Crystal	Space group	System	Functional	Remark	Result
RhH(PF3)4* → RhH(PF3)3* + PF3* on Rh(111)	-	-	harmonic transition-state theory on rev-vdW-DF2	this method missed its lab check on barriers; an adsorbed state has a lower form, perhaps behind a barrier; no saddle was found on the path	lg(k_fwd/s⁻¹) at 200 °C 13.0; lg(k_fwd/s⁻¹) at 300 °C 13.1; lg(k_fwd/s⁻¹) at 400 °C 13.1
bare Ir(111)	-	C atom (bonded to H, 2 C and Ru, and to Ir of the surface) of intact adsorbed Ru(EtCp)2, coverage 0.98 per nm²	PBEsol ΔSCF on r²SCAN+rVV10 geometries	its lab check passed, but had no case like this; partly dissociated, with a bond stretched by over 18%; at best metastable, as a reacted form is lower	C 1s binding energy (referenced to the Fermi level, calibrated to one measured line) 285.15 eV
bare monoclinic HfO2 (-111) slab	-	band of the rock of CH3 bonded to N (the 2nd highest in wavenumber of 3 such; 3 modes per cell) at the reacting site after the step SiMe3(NMe2) → SiMe3* + NMe2*, 1.3 nm² supercell	PBEsol	not checked against measurements; the product may have lower forms; rough, from few k-points	per-cell infrared absorption intensity summed over x and y in the surface plane 79 km/mol
OH-terminated amorphous TiO2 (4.1 OH nm⁻²)	-	MoF6 adsorbed, A = 1.46 nm², P = 10 Pa	transition-state theory on rev-vdW-DF2//r²SCAN+rVV10	not checked against measurements; one patch of a glass that a learned potential made	log10(θ) at adsorption-desorption equilibrium for the intact molecule, 250 °C, reactions ignored -9.3
zincblende boron phosphide	-	substitutional Al on the B site (Al_B), charge state q = 0	PBEsol (partly with r²SCAN force constants) + T-matrix and Boltzmann transport	the same calculation in r2SCAN missed its lab check	κ_lat(300 K) at a defect concentration of 1×10¹⁷ cm⁻³ 493 W/m·K; lattice thermal conductivity κ_L (300 K, 1e18 defects/cm³) 475 W/m·K; k_L (300 K, defect conc. 1e19 cm⁻³) 386 W/m·K; κ_latt(300 K) at a defect concentration of 1×10²⁰ cm⁻³ 222 W/m·K; phonon thermal conductivity at 300 K and a defect density of 1 × 10²¹ cm⁻³ 91.8 W/m·K
initially bare bixbyite In2O3(111), after replacing 5.1 O per nm² by 2 Cl each	-	reaction O(surface) + 2 HCl(g) → 2 Cl(surface) + H2O(g), 1.78 nm² cell	RPBE//r²SCAN+rVV10	not checked against measurements; a rebuilt layer, which a real surface needn't reach	average ΔE of reaction over the coverage range from zero to the present coverage -1.10 eV; mean reaction energy between 3.4 nm⁻² and this coverage -0.58 eV
bond scission of adsorbed NHNH that gives NHN* and H* on molybdenum (110)	-	-	harmonic transition-state theory on RPBE//rev-vdW-DF2	-	lg(k_fwd/s⁻¹) at 200 °C 2.6; lg(k_fwd/s⁻¹) at 300 °C 4.5; lg(k_fwd/s⁻¹) at 400 °C 5.9; log10 k_b (s⁻¹ per site, unit coverages) at 300 °C -0.8; base-10 logarithm of the reactive sticking coefficient at 300 °C 0.0
polar orthorhombic Hf0.5Zr0.5O2 (space group 29) with cation-site Be at 6.25% and compensating O vacancies on 3.12% of the O sublattice	-	zero stress, one Hf15Zr15Be2O62 special quasirandom structure (SQS)	HSE06	not checked against measurements	a lattice parameter 5.248 Å; unit-cell parameter b 5.043 Å; lattice parameter c 5.087 Å
polar orthorhombic HfO2 (space group 29) with cation-site Sr at 3.12% and compensating O vacancies on 1.56% of the O sublattice	-	zero stress, one Hf31SrO63 special quasirandom structure (SQS)	r²SCAN+rVV10	-	theoretical density 10.312 g cm⁻³; effective polar-mode frequency 306 cm^-1
a free-standing (110) film of 8 cation layers cut from polar orthorhombic (Pca21) Hf0.5Zr0.5O2	-	polar axis c, Hf and Zr in alternate planes, with 1 × (O replaced by NH) on each face per 37 Å² cell	r²SCAN+rVV10	not checked against measurements	expansion (+) or contraction (−) of the 1–2 cation layer spacing relative to bulk (numbering starts at the outermost layer, both faces averaged) -15.6 %; expansion (+) or contraction (−) of the 2–3 cation layer spacing relative to bulk (numbering starts at the outermost layer, both faces averaged) 7.0 %; expansion (+) or contraction (−) of the 3–4 cation layer spacing relative to bulk (numbering starts at the outermost layer, both faces averaged) -5.0 %; expansion (+) or contraction (−) of the 4–5 cation layer spacing relative to bulk (numbering starts at the outermost layer, both faces averaged) 2.9 %
pair of neutral Li and N atoms in vacuum	-	head-on impact, CM-frame energies, lowest electronic state obtained	scalar-relativistic CCSD(T)	not checked against measurements	minimum interatomic separation R_min in a collision at 1 eV 1.269 Å; minimum interatomic separation R_min in a collision at 3 eV 1.160 Å; minimum interatomic separation R_min in a collision at 10 eV 0.911 Å; minimum interatomic separation R_min in a collision at 30 eV 0.638 Å; minimum interatomic separation R_min in a collision at 100 eV 0.4213 Å; minimum interatomic separation R_min in a collision at 300 eV 0.2743 Å
SiH3(NEt2) adsorbed on a free monolayer of MoS2	-	adsorbed without dissociation, 0.72/nm²	RPBE-D3//r²SCAN+rVV10	not checked against measurements	adsorbate binding energy E_b (more negative = stronger binding) -0.55 eV
aqueous oxidation of the Ge-Ge bond of GeH2(GeH3)-GeH3 (a cluster model of germanium) by H2O2 with HF	-	3 extra explicit H2O, preassociated etchant at 1 mol/L, concerted oxidation	r²SCAN-D4/SMD//B3LYP-D4	this method missed its lab check; B3LYP-D4 and ωB97M-V disagree, so the saddle may be misplaced; ωB97M-V's barriers for Ge and SiGe are far above those from measured etch rates	Gibbs free energy barrier at 25 °C (largest rise from the reactants or any preceding minimum) 107.5 kJ/mol; log10 of the reaction rate per bond in 1/s from the Eyring equation at 25 °C with the preassociated etchant complex at 1 M -6.0
gallium nitride (GaN)	-	substitutional Mo on the Ga site (Mo_Ga), +3 charge state, 1 × 10²⁰ defects per cm³, excluding scattering by free carriers, isotropic average	r²SCAN + T-matrix and Boltzmann transport	this method missed its lab check on dopants that give free carriers	lattice thermal conductivity at 300 K with defect scattering from the mass difference only 202 W/m·K
amorphous In-Ga-Zn oxide (In:Ga:Zn = 3:1:1)	-	O atom (bonded to 3 In; 2.72 Å from the defect) at interstitial H (charge -1; as H on metal; nearest metals In at 2.0 Å, In at 2.0 Å, In at 2.8 Å, In at 2.9 Å and In at 3.0 Å)	LAK on r²SCAN geometries	such values missed their lab check; a learned potential made the glass; usually not the lowest form at this charge; includes a lasting rearrangement of the glass	electric quadrupole coupling constant C_Q of the O-17 nucleus 5.23 MHz
O-vacancy defect near the interface of an amorphous HfO2 film on amorphous InGa3Zn2O8	-	3-coordinated site (all Hf) in amorphous HfO2, 3.0 Å away from interface 2	HISS	one site in one model; not converged with the cell's size; a lower structure may be missing; the same calculation in HSE06 missed its lab check	U_eff = E(q+1) + E(q−1) − 2E(q) at q = +1 -0.33 eV
bond scission of adsorbed CCHCHCHCHC that gives CCHCHCCHC* and H* on ruthenium (0001)	-	-	rev-vdW-DF2	not checked against measurements	reaction energy E_rxn, non-interacting separate adsorbates -0.29 eV
gas-phase reaction InMe3(OH2) → InMe3 + H2O	-	-	a collision-limit estimate on ωB97M(2)//PBE0-D3(BJ)	not checked against measurements	log10 of the upper limit to the high-pressure-limit rate constant (s⁻¹) at 200 °C 12.1; log10 of the upper limit to the high-pressure-limit rate constant (s⁻¹) at 300 °C 12.8
the gas-phase reaction SiI3N(C(CH3)(NCH3))(CH3) → CH3NC(CH3)NCH2 + SiHI3	-	-	ωB97M-V//PBE0-D3(BJ)	not checked against measurements	enthalpy of reaction at 298 K 216.0 kJ/mol
SiH3(a) → SiH2(a) + H(a) on the Si-terminated (111) face of CoSi2	-	-	RPBE//rev-vdW-DF2	not checked against measurements	reaction energy E_rxn, non-interacting separate adsorbates -0.24 eV
a-InZnO (In:Zn = 2:1)	-	O atom (bonded to 1 In and 2 Zn; 3.65 Å from the defect) at an O vacancy holding one H (charge -1; as H on metal; the missing O was bonded to 3 In and 1 Zn; nearest metals Zn at 1.8 Å, In at 1.8 Å, In at 2.2 Å, Zn at 2.9 Å and In at 3.2 Å)	LAK on r²SCAN geometries	such values missed their lab check; a learned potential made the glass; it may ionize in a larger cell; metals trap two of the electrons, and in HSE06 such forms are almost never as stable as charge +1	electric quadrupole coupling constant C_Q of the O-17 nucleus 3.56 MHz
gas-phase reaction [Nb(NH2)5]2 → 2 Nb(NH2)5	-	-	a collision-limit estimate on r²SCAN-D4//PBE0-D3(BJ)	not checked against measurements	log10 of the upper limit to the high-pressure-limit rate constant (s⁻¹) at 200 °C 9.1; log10 of the upper limit to the high-pressure-limit rate constant (s⁻¹) at 300 °C 11.3; log10 of the upper limit to the high-pressure-limit rate constant (s⁻¹) at 400 °C 12.8
a-InGaZnO (In:Ga:Zn = 1:1:4)	-	Zn atom (neighbours O at 1.92, 1.97, 1.99 and 2.03 Å; H at 2.02 Å; nearest metal Zn at 2.94 Å; 2.02 Å from the defect) at interstitial H (charge 0; as H on metal; nearest metals Zn at 1.8 Å, Zn at 2.0 Å, In at 2.4 Å, Zn at 2.6 Å and In at 3.0 Å)	r2SCAN	a learned potential made the glass; the structure isn't a minimum in HSE06; this form is never the stable one in HSE06	s-channel spin population in the atom's projector augmented-wave sphere -0.005 electrons; p-electron spin moment of the atom within its PAW sphere -0.003 electrons; spin-up minus spin-down d occupation in the atom's PAW sphere 0.038 electrons
F⁻-induced Si–Sn bond scission in the SiGeSn model cluster SiF3-SnH3 in water	-	extra explicit waters: 3, etchant: 1 M, mechanism: associative	r²SCAN-D4/SMD//B3LYP-D4	this method missed its lab check; rough, as its top isn't a saddle	Gibbs free energy barrier at 25 °C (largest rise from the reactants or any preceding minimum) 26.3 kJ/mol; log10 of the pseudo-first-order Eyring rate constant per bond in s⁻¹ at 25 °C and 1 mol/L etchant 8.2
W(110) (clean surface)	-	(cyclopentadienyl)trimethoxohafnium adsorbed on a full inhibitor layer of butanethiol (bound by BuSH → C4H9* + S* + ½ H2; 2.7 per nm²), 1.48 nm² surface unit cell	transition-state theory on r²SCAN+rVV10	not checked against measurements; with estimated vibrations	Arrhenius activation energy of molecular desorption at 250 °C 0.78 eV; log10(ν_des / s⁻¹) for desorption of the intact molecule at 250 °C 18.3; log10 of the first-order rate constant for molecular desorption in s⁻¹ at 150 °C 9.0; log10 of the first-order rate constant for molecular desorption in s⁻¹ at 250 °C 10.8; log10 of the first-order rate constant for molecular desorption in s⁻¹ at 350 °C 12.0
HI adsorbed on the clean, buckled-dimer Ge(100)-p(2×2) surface	-	coverage 0.78 per nm², reacted: split into I (on Ge) and H (on Ge), 1 I-H bond opened	ωB97M-V//r²SCAN+rVV10	the same calculation in r2SCAN+rVV10 missed its lab check	reactive adsorption energy from the gas (negative if exothermic) -2.37 eV
a-InZnO (In:Zn = 1:1)	-	O atom (neighbours Zn at 1.94 Å (which has 4 O), Zn at 1.97 Å (4 O), In at 2.13 Å (6 O); 2.43 Å from the defect) at an O vacancy (charge +2; the missing O was bonded to 4 In; nearest metals In at 2.1 Å, In at 2.3 Å, In at 2.3 Å, In at 2.6 Å and Zn at 3.0 Å), 1 eV broadening, energies calibrated against the measured ZnO peak	LAK with a full core hole on r²SCAN geometries	not checked against measurements; a learned potential made the glass	O K-edge XAS peak cross-section (1st of 4 peaks) 0.72 Mb; σ_abs at O K-edge peak 2 of 4 0.68 Mb; oxygen K-edge X-ray absorption cross section at peak 3 of 4 0.85 Mb; maximum cross-section of the 4th of 4 peaks in the O K-edge absorption spectrum 0.41 Mb
amorphous SiO2 with 4.1 OH per nm², carrying the product of O-H* + MoOF4 → O-MoOF3* + HF	-	reaction MoOF3* + H2 → MoHOF2* + HF, 1.45 nm² cell, gas at 10 Pa	transition-state theory on ωB97M-V//r²SCAN+rVV10	not checked against measurements; one patch of a glass that a learned potential made; the slab has a lower form	log₁₀ of the net reaction rate per surface site (s⁻¹) at 150 °C, side reactions ignored -18.8; log₁₀ of the net reaction rate per surface site (s⁻¹) at 250 °C, side reactions ignored -14.8; log₁₀ of the net reaction rate per surface site (s⁻¹) at 350 °C, side reactions ignored -12.0; log₁₀ of the net reaction rate per surface site (s⁻¹) at 450 °C, side reactions ignored -10.0
aqueous reaction H4O6Si4 (SMILES O1[SiH]2O[SiH]3O[SiH]1O[SiH](O2)O3) + H3PO4 → H7O10PSi4 (SMILES O=P(O)(O)O[SiH]1O[SiH]2O[SiH](O)O[SiH](O2)O1)	-	1 M undissociated species in pure water, implicit solvent only	PBE0-D3(BJ)/SMD//B3LYP-D4	checked against only a few measurements	Gibbs free energy of reaction at 25 °C -58.3 kJ/mol
indium gallium zinc oxide (ZnInGaO4)	R3m	substitutional Mg on the In site (Mg_In), orientationally averaged, ordered configuration, 1×10²⁰ cm⁻³ defects in the +1 charge state, without scattering by free carriers	PBEsol (partly with r²SCAN force constants) + T-matrix and Boltzmann transport	the same calculation in r2SCAN missed its lab check on dopants that give free carriers; the defect's scattering is probably a little low; the real, disordered material conducts heat much less well	κ_L (300 K, boundary MFP 20 nm) 4.50 W/m·K; κ_L (300 K, boundary MFP 100 nm) 7.23 W/m·K; κ_L (300 K, boundary MFP 1000 nm) 11.8 W/m·K
bond cleavage in isolated Ni(CO)4⁻ giving Ni(CO)3⁻ + CO	-	-	ωB97M-V//ωB97X-D3(BJ)	not checked against measurements; the double hybrid and the other functionals disagree; the ion is at best metastable	dissociation energy at 0 K 0.01 eV
gaseous In(EtCp)Me⁻	-	singlet, rearranged, anion of: (ethylcyclopentadienyl)(methyl)indium	ωB97X-D3(BJ)	-	zero point energy (ZPE) 4.677 eV